Compound & Symmetry & System & Functional & Interatomic distance of the most elongated Al-N neighbor pair at 0% strain in tension [angstrom] & Interatomic distance of the most elongated Al-N neighbor pair at 1% strain in tension [angstrom] & Interatomic distance of the most elongated Al-N neighbor pair at 2.5% strain in tension [angstrom] & Interatomic distance of the most elongated Al-N neighbor pair at 5% strain in tension [angstrom] & Interatomic distance of the most elongated Al-N neighbor pair at 7.5% strain in tension [angstrom] & Interatomic distance of the most elongated Al-N neighbor pair at 10% strain in tension [angstrom] \\
\hline
AlN & F-43m & in tension along [111], other stresses relaxed & r2SCAN & 1.891 & 1.903 & 1.922 & 1.958 & 2.002 & 2.056 \\